| formula | space group | case | method | remark | result |
|---|---|---|---|---|---|
| In on W's site in amorphous W39Si23N38 | - | mean over sites | r2SCAN | not checked against measurements; a learned potential made the glass; some hops differ from the host atom's; only 1 site gave a value; sites were chosen for an easy hop of the host's atom | difference in vacancy-mediated diffusion activation energy from W self-diffusion, taken as barrier difference less vacancy binding energy -0.75 eV |
| slab model of the orthorhombic Pca21 Hf0.5Zr0.5O2 (010) surface (free-standing, 6 cation layers) | - | polar axis c, Hf and Zr in alternate planes, with 1 HF taken up on each face per 27 Å² cell | r2SCAN on r2SCAN+rVV10 geometries | not checked against measurements; the bare film is only metastable | total-energy change on adsorption per HF added to the pristine slab (negative if stabilizing) -2.397 eV |
| c-BAs | - | Cu replacing B, net spin 2 μB at charge 0 and 1 μB at charge -1 | HISS | the spin is unsure; from an extrapolated curve; such barriers missed their lab check, and real ones can be far lower | ΔE_b for hole capture, q = -1 (classical, from potential energy curves along the configuration coordinate) 0.68 eV |
| C substituting for Si at the coincidence interface of B20 CoSi(001) with Ti-terminated TiN(111) | - | substituting for Si 0.3 Å from the interface plane, one solute atom per 1.15 nm², matched at 6:15 surface cells, rotated by 0°, TiN strained by 1.5% and -2.4% | r2SCAN | not checked against measurements; an idealized interface, with no sites tried inside the TiN; r2SCAN probably overstates its magnetism; may not be fully relaxed; the host has moments that may be an artifact; the interface was relaxed in a higher electronic state | segregation energy relative to a substitutional site in bulk CoSi (negative = favorable segregation) -1.88 eV |
| TaN | #189 | one P atom captured by the Ta monovacancy, the lowest of the inequivalent Ta sites, P next to 3 N | r2SCAN | - | partial charge on phosphorus from Bader analysis 1.43 e; Bader atomic volume of phosphorus 9.8 Å³ |
| amorphous SiO2 with 4.1 Si-CH3 per nm² | - | etch step (*O)2Si(CH3)2 + H2O(g) → (*O)2Si(CH3)(OH) + CH4(g) (H2O replacing CH3), at the Si that starts bonded to O at 1.64, O at 1.65, C at 1.84 and C at 1.85 Å, whose 1.85 Å bond breaks, 1.45 nm² cell | RPBE//r2SCAN+rVV10 | not checked against measurements; one patch of a glass that a learned potential made; one site of one small amorphous model | initial-state adsorption energy E_ad (negative for binding) -0.01 eV |
| the aqueous cleavage of the Si-Cl bond of Si(SiH3)3-Cl (a cluster model of silicon after a halogen's etch) by HF2⁻ | - | 2 further explicit waters, etchant at 1 mol/L, associative path | LC-ωPBE-D3(BJ)/SMD//B3LYP-D4 | this method missed its lab check; in ωB97M-V/SMD it lies below a neighboring minimum, so is no barrier from that side | ΔG of TS1 for Si-F bond formation at 25 °C with respect to the separate reactants 24.2 kJ/mol |
| NiCp(NO) adsorbed on Ni-terminated δ-Ni2Si(100) (axes b < a < c) precovered with 5.7 CH3 per nm² | - | 1.05 nm² cell | optB88-vdW//rev-vdW-DF2 | the same calculation in rev-vdW-DF2 missed its lab check on clean surfaces; the layer rearranges into a higher form than its reference, and a lower one may exist | adsorption energy, with more negative values meaning stronger binding -1.73 eV |
| cubic rocksalt (B1) Al0.75Sc0.25N with magnesium and titanium substituting 8.33% and 8.33% of the cations, respectively | - | stress-free, one quasi-random Al28Sc12Ti4Mg4N48 cell | PBEsol | the same calculation in r2SCAN+rVV10 missed its lab check | energy relative to the wurtzite-type (B4) structure -16.1 meV per formula unit |
| Si–Si bond cleavage in SiF3-Si(SiH3)2GeH3 (SiGe cluster model) by H2O in aqueous solution | - | 3 further explicit waters, in pure water, associative path | ωB97M-V/SMD//B3LYP-D4 | this method missed its lab check | ΔG of the reactant complex vs. separated reactants (25 °C) 23.1 kJ/mol; free energy of TS1 (Si–O formation with H transfer) relative to the isolated reactants at 25 °C 50.9 kJ/mol; Gibbs free energy change for forming the intermediate adduct from the separated reactants at 25 °C 9.2 kJ/mol; Gibbs free energy change from the separate reactants to transition state 2 (Si–Si bond rupture with 2 H transfers) at 25 °C 72.4 kJ/mol; relative Gibbs energy of the post-reaction complex (25 °C, separated reactants as zero) -77.9 kJ/mol |
| Cu | #225 | interstitial H paired with Rh substituting for Cu, 108-site supercell, 4.00 Å apart, sharing 1 host neighbour, H beside 6 Cu | PBEsol on rescaled r2SCAN geometries | not checked against measurements | binding energy (positive for attraction) 0.025 eV |
| monolayer CuLaP2S6 in the CuInP2S6 structure | - | relaxed from a polar start, dipole pointing down | r2SCAN | not checked against measurements; another form is lower than the polar one | VB edge position relative to E_vac on the upper side -6.270 eV; E_CBM w.r.t. the vacuum above the top surface -3.998 eV |
| amorphous Ga-Zn oxide (Ga:Zn = 1:2) | - | Zn atom (bonded to 4 O; 3.71 Å from the defect) at an O vacancy with one H 4.0 Å away (charge -1; as H on metal; the missing O was bonded to 1 Ga and 2 Zn; the metals nearest to the vacant site are Zn at 1.4 Å, Zn at 1.7 Å, Ga at 2.1 Å, Ga at 3.1 Å and Zn at 3.2 Å) | r2SCAN | not checked against measurements; a learned potential made the glass; metals trap two of the electrons, and in HSE06 such forms are almost never as stable as charge +1; without the cell's charged background, about 0.2 eV higher per unit of positive charge; with the core hole its sign may differ | initial-state contribution to the Zn 1s binding energy shift from the average over Zn atoms in the defect-free film 0.10 eV; change in the atom's initial-state Zn 1s binding energy on introducing the defect 0.07 eV |
| one Ca atom on free-standing monolayer 1T-PtS2 with two S vacancies, one in each face and as close as they can be | - | where it lands | r2SCAN+rVV10 | this method missed its lab check | distance from the sheet's mid-plane 1.99 Å |
| 4H-SiC | #186 | Sc replacing Si neighboring an O interstitial defect, 4H polytype, charge 0, Cs symmetry, local vibrational mode: the highest of 2, mainly a stretch of C-O | r2SCAN | - | harmonic wavenumber ν̃ 1244 1/cm; ω_harm (¹⁶O→¹⁸O at defect O) 1212 1/cm; harmonic LVM frequency ω with ¹³C instead of ¹²C at one C neighbor 1.36 Å from the defect O atom 1220 1/cm |
| clean AlN(10-10) | - | reaction N2H4(g) → NH2* + NH2* (dissociative adsorption; NH2 goes to the Al atom and NH2 to the N atom) at two top atoms that face each other across a trough (bare Al and bare N), 1.23 nm² cell | HSE06-D3(BJ)//r2SCAN+rVV10 | its k-points omit Γ, so the gap may be too wide | calculated energy gap of the unreacted thin slab including surface states 4.16 eV; top of the slab's occupied states referenced to vacuum before the step -6.33 eV; E_LUMO of the slab vs. vacuum (before the step) -2.16 eV; calculated electronic gap of the thin slab model with its surface states in the TS structure 3.19 eV; calculated thin-slab E_g including surface states in the adsorbed-product state 2.95 eV |